Relaxed structures from a DFT study of Fe on Al's site at the Sb core of the 30° Shockley partial in AlSb (F-43m)

They can include metastable forms and reference structures, such as a clean host or a free molecule. Learned potentials proposed many of the starting structures, and made any amorphous part.

The defect in the dipole's cell (Al287FeSb288, charge -2, net moment 3 μB), relaxed in r2SCAN:
576
Lattice="23.3494 -21.4254 1.0394 22.1577 21.4254 -0.9375 0 0 17.4789" pbc="T T T"
Sb 13.618 10.248 -0.397
Al 16.157 11.13 -0.259
Al 31.305 11.168 -0.33
Sb 18.731 6.679 -0.211
Sb 26.318 6.673 -0.176
Al 21.259 7.56 -0.174
Al 28.832 7.567 -0.235
Sb 21.234 10.235 -0.186
Sb 28.802 10.239 -0.238
Al 23.759 11.124 -0.18
Sb 16.185 13.812 -0.228
Al 26.282 14.696 -0.176
Al 18.79 4.003 -0.143
Al 26.388 3.999 -0.117
Sb 23.762 13.798 -0.139
Al 18.724 14.697 -0.148
Sb 18.789 17.373 -0.051
Sb 26.309 17.364 -0.086
Al 24 0.432 0.037
Al 21.328 18.28 -0.019
Al 14.095 -3.13 0.239
Al 29.271 -3.122 0.253
Sb 31.915 -7.57 0.425
Al 11.654 -6.713 0.437
Sb 11.617 -4.059 0.387
Sb 34.465 -3.912 0.419
Al 34.446 -6.619 0.527
Sb 9.145 -7.605 0.644
Al 6.647 -3.104 0.779
Al 37.026 -3.067 0.917
Sb 6.673 -0.429 0.979
Al 4.236 0.483 1.072
Sb 44.874 -0.465 1.208
Al 42.386 0.445 1.257
Sb 4.643 3.137 1.347
Sb 37.195 -0.407 1.377
Al 7.263 3.936 1.4
Sb 7.261 6.638 1.516
Al 37.582 4.081 1.621
Sb 10.147 -0.531 1.708
Sb 37.626 6.743 1.655
Al 9.801 7.528 1.702
Sb 12.426 3.061 1.83
Sb 35.075 3.259 1.813
Al 32.592 7.634 1.805
Sb 32.572 10.294 1.829
Al 12.346 11.165 1.764
Sb 14.91 6.674 1.868
Sb 30.1 6.686 1.941
Sb 17.432 10.242 1.938
Al 14.943 3.989 1.952
Al 30.162 4.009 2.006
Sb 22.529 6.668 2.018
Al 17.442 7.561 1.959
Al 25.05 7.559 2.009
Sb 25.02 10.232 2.001
Al 19.965 11.127 1.997
Al 27.538 11.127 1.955
Sb 19.983 13.805 2.039
Sb 27.529 13.796 1.993
Sb 32.743 -0.454 2.121
Sb 20.072 3.111 2.063
Sb 27.657 3.108 2.07
Al 22.594 3.994 2.079
Al 22.513 14.699 2.058
Al 25.095 18.285 2.128
Sb 25.305 -0.464 2.215
Sb 17.677 -0.445 2.235
Al 12.582 0.391 2.157
Al 20.195 0.439 2.217
Al 27.814 0.434 2.18
Sb 22.566 17.375 2.156
Sb 20.402 -18.299 2.406
Al 22.928 -17.396 2.376
Al 22.994 -6.693 2.444
Sb 15.341 -4.008 2.445
Sb 22.93 -4.019 2.365
Al 17.845 -3.116 2.37
Al 25.451 -3.136 2.377
Sb 23.001 -14.719 2.452
Al 17.98 -13.803 2.507
Al 25.535 -13.835 2.468
Sb 25.555 -11.155 2.489
Sb 17.982 -11.133 2.524
Al 20.5 -10.25 2.482
Al 28.092 -10.279 2.541
Sb 20.474 -7.577 2.453
Sb 28.08 -7.597 2.503
Al 15.406 -6.678 2.517
Sb 30.567 -4.017 2.48
Al 10.328 -3.064 2.526
Al 33.092 -3.079 2.535
Al 12.925 -10.229 2.645
Sb 12.89 -7.555 2.643
Al 30.61 -6.697 2.584
Al 35.057 0.719 2.623
Sb 33.172 -11.193 2.696
Sb 35.718 -7.56 2.745
Al 7.878 -6.716 2.841
Sb 7.88 -4.06 2.91
Al 38.267 -6.703 2.986
Sb 38.325 -4.023 3.079
Al 8.114 0.424 3.126
Al 40.889 -3.146 3.184
Sb 3.082 -0.46 3.282
Al 0.593 0.451 3.333
Sb 41.145 -0.476 3.424
Al 38.652 0.398 3.517
Sb 8.484 3.062 3.646
Sb 38.806 3.099 3.754
Al 36.367 7.633 3.849
Sb 11.075 6.601 3.924
Al 11.062 3.887 3.951
Al 33.872 4.185 4.007
Sb 33.833 6.825 3.995
Al 13.604 7.542 4.03
Sb 13.614 10.242 3.975
Al 31.312 11.161 4.034
Al 28.837 7.575 4.13
Sb 28.802 10.246 4.129
Al 16.152 11.132 4.112
Sb 16.177 13.818 4.146
Sb 16.247 3.107 4.17
Sb 31.43 3.109 4.177
Al 18.779 3.992 4.23
Al 26.387 3.997 4.248
Sb 18.724 6.67 4.159
Sb 26.323 6.672 4.19
Al 21.253 7.556 4.196
Sb 21.234 10.233 4.183
Al 23.76 11.126 4.19
Sb 23.771 13.802 4.231
Al 18.718 14.698 4.227
Al 26.293 14.702 4.198
Al 31.523 0.412 4.329
Sb 23.876 3.104 4.271
Sb 18.778 17.375 4.332
Sb 26.339 17.377 4.289
Sb 21.517 -0.457 4.388
Sb 29.024 -0.464 4.408
Al 16.34 0.435 4.392
Al 24.025 0.432 4.383
Al 21.318 18.28 4.357
Al 21.648 -3.128 4.533
Sb 13.799 -0.462 4.46
Sb 24.178 -18.294 4.554
Al 19.151 -17.402 4.607
Al 26.726 -17.398 4.57
Al 21.743 -13.829 4.644
Sb 24.266 -7.589 4.639
Al 19.202 -6.687 4.632
Sb 19.136 -4.015 4.55
Sb 26.735 -4.034 4.584
Al 14.057 -3.122 4.627
Al 29.258 -3.128 4.629
Sb 19.222 -14.722 4.675
Sb 26.794 -14.719 4.66
Al 29.345 -13.858 4.725
Sb 21.759 -11.15 4.664
Sb 29.371 -11.166 4.74
Al 24.286 -10.265 4.67
Al 16.72 -10.244 4.714
Sb 16.689 -7.576 4.685
Al 26.796 -6.71 4.673
Sb 14.207 -11.132 4.795
Sb 31.92 -7.566 4.795
Al 11.609 -6.632 4.828
Sb 11.534 -3.936 4.791
Sb 34.484 -3.91 4.785
Al 31.908 -10.265 4.855
Al 34.453 -6.617 4.894
Sb 9.129 -7.599 5.008
Al 6.705 -3.143 5.156
Al 35.113 0.72 5.239
Al 37.067 -3.099 5.267
Sb 6.93 -0.47 5.372
Al 4.426 0.448 5.444
Sb 44.828 -0.463 5.599
Sb 37.425 -0.472 5.728
Al 42.331 0.447 5.661
Sb 4.637 3.125 5.717
Al 7.201 3.993 5.808
Sb 7.253 6.677 5.892
Al 37.609 4.085 5.954
Sb 37.633 6.747 6.009
Sb 35.118 3.238 6.136
Al 9.804 7.534 6.075
Al 12.346 11.168 6.134
Sb 12.394 3.039 6.222
Sb 14.899 6.656 6.242
Al 32.584 7.639 6.206
Sb 32.568 10.295 6.21
Al 14.935 3.968 6.327
Al 30.151 4.011 6.342
Sb 30.093 6.686 6.308
Al 17.436 7.551 6.329
Sb 17.429 10.233 6.305
Al 27.536 11.118 6.328
Sb 20.081 3.11 6.427
Sb 27.648 3.106 6.438
Al 22.601 3.994 6.446
Sb 22.532 6.668 6.385
Al 25.052 7.556 6.375
Sb 25.018 10.229 6.37
Al 19.964 11.121 6.365
Sb 19.986 13.799 6.405
Sb 27.523 13.786 6.372
Al 22.516 14.697 6.426
Sb 17.733 -0.456 6.54
Sb 32.958 -0.393 6.475
Al 20.237 0.438 6.548
Sb 22.574 17.373 6.52
Al 25.103 18.285 6.499
Sb 25.273 -0.47 6.593
Al 27.771 0.432 6.575
Al 22.923 -17.398 6.75
Sb 22.925 -4.023 6.732
Al 17.862 -3.126 6.723
Al 25.446 -3.14 6.746
Al 12.632 0.402 6.745
Sb 20.393 -18.297 6.78
Sb 22.998 -14.719 6.825
Al 25.531 -13.829 6.844
Sb 20.472 -7.578 6.82
Al 22.992 -6.696 6.814
Sb 15.362 -4.033 6.787
Sb 30.591 -3.995 6.845
Al 17.986 -13.802 6.871
Sb 17.983 -11.133 6.89
Sb 25.557 -11.149 6.862
Al 20.501 -10.251 6.851
Al 28.096 -10.275 6.916
Sb 28.089 -7.589 6.874
Al 15.419 -6.702 6.872
Al 33.121 -3.044 6.892
Al 12.934 -10.27 6.985
Sb 12.913 -7.609 6.951
Al 30.621 -6.68 6.953
Sb 33.172 -11.189 7.066
Sb 35.714 -7.557 7.118
Al 10.378 -3.25 7.142
Al 7.876 -6.747 7.226
Sb 7.868 -4.092 7.328
Al 38.261 -6.698 7.367
Sb 38.308 -4.015 7.475
Al 40.87 -3.133 7.564
Sb 3.13 -0.459 7.608
Al 7.999 0.45 7.685
Al 0.636 0.451 7.664
Sb 41.059 -0.456 7.841
Sb 10.384 -0.664 7.855
Al 38.554 0.478 7.973
Sb 8.462 3.092 8.018
Sb 38.789 3.154 8.138
Al 36.369 7.611 8.213
Al 11.059 3.902 8.343
Al 33.868 4.059 8.349
Sb 11.07 6.61 8.3
Sb 13.614 10.243 8.344
Sb 33.856 6.73 8.352
Al 13.605 7.545 8.402
Al 31.3 11.148 8.409
Sb 16.278 3.108 8.537
Sb 31.392 3.133 8.535
Sb 18.734 6.68 8.527
Al 28.83 7.558 8.503
Sb 28.796 10.229 8.501
Al 16.155 11.127 8.48
Sb 16.185 13.81 8.511
Al 31.602 0.469 8.617
Sb 23.877 3.102 8.642
Al 18.799 4.005 8.595
Al 26.388 3.996 8.62
Sb 26.316 6.668 8.562
Al 21.262 7.561 8.564
Sb 21.235 10.236 8.553
Al 23.761 11.125 8.56
Sb 23.765 13.8 8.605
Al 18.726 14.697 8.592
Al 26.286 14.695 8.575
Sb 29.094 -0.455 8.743
Al 16.564 0.445 8.748
Sb 18.793 17.374 8.688
Sb 26.316 17.367 8.669
Al 21.334 18.281 8.722
Sb 14.109 -0.496 8.81
Sb 21.502 -0.458 8.76
Al 24.008 0.429 8.761
Sb 24.182 -18.295 8.924
Sb 19.137 -4.019 8.917
Al 21.648 -3.129 8.901
Al 19.154 -17.394 8.985
Al 26.726 -17.403 8.95
Sb 19.219 -14.715 9.048
Sb 26.796 -14.724 9.029
Al 21.743 -13.827 9.017
Sb 21.76 -11.148 9.035
Al 24.287 -10.263 9.043
Sb 24.268 -7.585 9.009
Al 19.199 -6.692 9
Al 26.8 -6.706 9.043
Sb 26.742 -4.027 8.951
Al 14.137 -3.176 8.997
Al 29.269 -3.123 8.992
Al 29.344 -13.86 9.119
Sb 29.369 -11.169 9.119
Al 16.714 -10.257 9.082
Sb 16.687 -7.587 9.054
Sb 14.2 -11.15 9.16
Al 31.905 -10.267 9.228
Sb 31.914 -7.568 9.166
Al 11.691 -6.862 9.202
Sb 11.706 -4.238 9.192
Sb 34.464 -3.911 9.159
Al 34.445 -6.617 9.267
Sb 9.141 -7.626 9.384
Al 6.667 -3.135 9.549
Al 37.025 -3.065 9.655
Sb 6.758 -0.463 9.861
Sb 44.902 -0.465 9.948
Al 4.298 0.457 9.863
Al 42.405 0.446 9.995
Sb 37.19 -0.404 10.112
Sb 4.626 3.124 10.102
Al 7.212 3.954 10.228
Sb 7.255 6.648 10.281
Al 37.581 4.085 10.358
Sb 37.621 6.747 10.391
Al 9.8 7.53 10.458
Al 32.589 7.621 10.544
Al 12.345 11.165 10.504
Sb 12.445 3.06 10.578
Sb 35.073 3.261 10.551
Sb 14.916 6.675 10.609
Sb 32.573 10.277 10.567
Al 14.969 3.992 10.69
Al 30.159 4.002 10.745
Sb 30.097 6.677 10.68
Al 17.449 7.564 10.699
Al 25.054 7.559 10.748
Sb 17.434 10.244 10.678
Sb 25.021 10.231 10.74
Al 19.967 11.129 10.736
Al 27.54 11.121 10.697
Sb 27.535 13.789 10.739
Sb 10.462 -0.694 10.839
Sb 20.088 3.114 10.799
Sb 27.654 3.104 10.809
Al 22.605 3.999 10.816
Sb 22.535 6.672 10.756
Sb 19.983 13.806 10.779
Al 22.513 14.7 10.801
Sb 32.738 -0.454 10.861
Al 20.272 0.444 10.948
Al 27.809 0.431 10.918
Sb 22.566 17.375 10.899
Al 25.095 18.285 10.882
Sb 17.785 -0.458 10.963
Sb 25.298 -0.464 10.951
Al 12.854 0.425 10.959
Sb 20.407 -18.298 11.148
Al 22.934 -17.399 11.125
Sb 22.928 -4.018 11.101
Al 17.89 -3.13 11.106
Al 25.45 -3.136 11.114
Sb 23.002 -14.721 11.196
Al 17.977 -13.804 11.245
Al 25.536 -13.839 11.22
Sb 25.554 -11.158 11.234
Al 20.497 -10.25 11.22
Sb 20.471 -7.576 11.19
Sb 28.078 -7.601 11.248
Al 22.992 -6.693 11.183
Sb 15.398 -4.045 11.183
Sb 30.564 -4.017 11.22
Sb 17.979 -11.134 11.262
Al 28.092 -10.284 11.295
Al 15.436 -6.715 11.253
Al 30.607 -6.696 11.326
Al 10.436 -3.321 11.35
Al 33.089 -3.079 11.274
Sb 33.17 -11.192 11.438
Al 12.952 -10.318 11.382
Sb 12.951 -7.672 11.383
Al 35.052 0.721 11.361
Sb 35.717 -7.56 11.484
Al 7.891 -6.744 11.594
Al 38.265 -6.703 11.724
Sb 7.903 -4.089 11.679
Sb 38.323 -4.023 11.815
Al 40.886 -3.145 11.919
Sb 3.111 -0.466 12.057
Al 8.241 0.33 12.064
Al 0.614 0.448 12.081
Sb 41.14 -0.474 12.151
Al 38.647 0.402 12.25
Sb 8.529 3.011 12.402
Sb 38.802 3.104 12.494
Al 36.371 7.618 12.601
Al 11.095 3.884 12.719
Al 33.87 4.183 12.748
Sb 11.084 6.599 12.665
Sb 33.832 6.821 12.737
Sb 13.615 10.245 12.713
Al 13.61 7.546 12.77
Al 31.314 11.142 12.777
Sb 16.278 3.116 12.91
Sb 31.427 3.107 12.918
Sb 18.736 6.68 12.897
Sb 26.323 6.67 12.931
Al 21.263 7.562 12.935
Al 28.836 7.568 12.871
Sb 21.238 10.237 12.922
Sb 28.803 10.237 12.87
Al 16.153 11.134 12.851
Al 23.763 11.127 12.93
Sb 16.175 13.819 12.884
Al 26.295 14.699 12.942
Sb 23.878 3.105 13.013
Al 18.801 4.005 12.966
Al 26.388 3.996 12.989
Sb 23.772 13.801 12.972
Al 18.715 14.698 12.966
Sb 26.341 17.37 13.032
Sb 21.533 -0.454 13.148
Sb 29.018 -0.464 13.149
Al 16.508 0.449 13.12
Al 24.037 0.433 13.131
Al 31.518 0.411 13.07
Sb 18.77 17.374 13.068
Al 21.308 18.279 13.095
Sb 14.034 -0.472 13.189
Sb 24.183 -18.297 13.304
Al 19.148 -17.399 13.346
Al 26.736 -17.413 13.344
Sb 19.151 -4.018 13.302
Sb 26.73 -4.031 13.325
Al 21.66 -3.126 13.278
Sb 19.217 -14.719 13.416
Sb 26.799 -14.731 13.408
Al 21.739 -13.826 13.384
Sb 21.754 -11.147 13.405
Al 24.281 -10.263 13.411
Sb 16.7 -7.584 13.439
Sb 24.261 -7.586 13.379
Al 19.21 -6.689 13.378
Al 26.791 -6.707 13.414
Al 14.122 -3.149 13.352
Al 29.255 -3.127 13.37
Al 29.354 -13.881 13.509
Sb 29.373 -11.183 13.494
Al 16.723 -10.251 13.46
Sb 31.918 -7.568 13.534
Sb 11.665 -4.135 13.544
Sb 34.482 -3.911 13.523
Sb 14.215 -11.153 13.561
Al 31.905 -10.268 13.599
Al 11.675 -6.783 13.559
Al 34.451 -6.619 13.634
Sb 9.148 -7.624 13.755
Al 6.703 -3.133 13.908
Al 37.065 -3.1 14.005
Al 35.111 0.72 13.977
Sb 6.968 -0.496 14.31
Sb 44.805 -0.464 14.323
Al 4.448 0.426 14.256
Al 42.315 0.449 14.39
Sb 37.424 -0.472 14.462
Sb 4.674 3.106 14.473
Al 7.285 3.869 14.643
Al 37.607 4.085 14.699
Sb 7.278 6.592 14.651
Sb 10.289 -0.598 14.796
Sb 37.632 6.746 14.765
Al 9.804 7.523 14.82
Sb 35.116 3.237 14.876
Al 12.344 11.165 14.874
Sb 12.439 3.063 14.968
Sb 14.915 6.675 14.978
Al 32.585 7.637 14.95
Sb 17.434 10.242 15.044
Sb 32.572 10.293 14.957
Al 14.956 3.991 15.062
Al 30.15 4.011 15.084
Sb 22.536 6.672 15.126
Sb 30.093 6.686 15.051
Al 17.447 7.563 15.067
Al 25.056 7.56 15.116
Sb 25.024 10.233 15.11
Al 19.967 11.125 15.104
Al 27.542 11.126 15.066
Sb 19.983 13.8 15.144
Sb 27.54 13.793 15.108
Sb 32.957 -0.394 15.213
Sb 20.086 3.115 15.172
Sb 27.647 3.107 15.18
Al 22.604 3.998 15.188
Al 22.511 14.695 15.164
Al 25.085 18.28 15.233
Sb 17.758 -0.45 15.327
Sb 25.271 -0.466 15.347
Al 12.67 0.397 15.319
Al 20.255 0.444 15.315
Al 27.77 0.433 15.321
Sb 22.561 17.368 15.255
Sb 20.387 -18.297 15.519
Al 22.918 -17.396 15.491
Sb 15.379 -4.027 15.547
Sb 22.925 -4.02 15.482
Al 17.875 -3.123 15.475
Al 25.445 -3.137 15.491
Sb 22.995 -14.718 15.562
Al 17.983 -13.8 15.615
Al 25.529 -13.83 15.584
Sb 17.981 -11.13 15.64
Sb 25.555 -11.149 15.599
Al 20.499 -10.248 15.595
Sb 20.47 -7.575 15.57
Sb 28.087 -7.587 15.613
Al 15.427 -6.696 15.622
Al 22.99 -6.693 15.558
Sb 30.59 -3.995 15.584
Al 33.121 -3.045 15.632
Al 28.094 -10.273 15.657
Sb 12.93 -7.623 15.743
Al 30.62 -6.68 15.692
Al 10.383 -3.112 15.683
Sb 33.172 -11.198 15.804
Al 12.941 -10.279 15.754
Sb 35.712 -7.56 15.856
Al 7.894 -6.724 15.963
Al 38.259 -6.699 16.106
Sb 7.907 -4.072 16.058
Sb 38.305 -4.017 16.214
Al 40.866 -3.135 16.303
Sb 3.048 -0.465 16.342
Al 0.58 0.459 16.395
Sb 41.052 -0.458 16.576
Fe 8.526 0.117 16.642
Al 38.55 0.474 16.711
Sb 8.565 2.849 16.803
Sb 38.787 3.149 16.879
Sb 11.085 6.611 17.031
Al 36.367 7.622 16.97
Al 11.041 3.901 17.082
Al 33.87 4.061 17.092
Sb 33.857 6.732 17.097
Al 13.609 7.55 17.137
Sb 16.267 3.116 17.279
Sb 31.394 3.135 17.276
Al 31.606 0.471 17.358
Sb 23.875 3.105 17.386
Sb 13.972 -0.465 17.525
Sb 21.491 -0.454 17.531
Sb 29.099 -0.454 17.484
Al 16.455 0.446 17.478
Sb 24.18 -18.291 17.659
Al 19.149 -17.394 17.724
Al 26.734 -17.407 17.681
Sb 24.27 -7.584 17.748
Sb 19.129 -4.012 17.677
Sb 26.744 -4.024 17.692
Al 21.642 -3.126 17.652
Sb 19.219 -14.716 17.788
Sb 26.798 -14.725 17.762
Al 29.354 -13.872 17.84
Al 21.741 -13.826 17.755
Sb 29.372 -11.177 17.849
Sb 21.76 -11.147 17.775
Al 24.287 -10.261 17.78
Al 16.711 -10.245 17.832
Sb 16.68 -7.574 17.812
Al 19.195 -6.685 17.751
Al 26.8 -6.702 17.781
Sb 14.196 -11.134 17.935
Al 31.906 -10.27 17.963
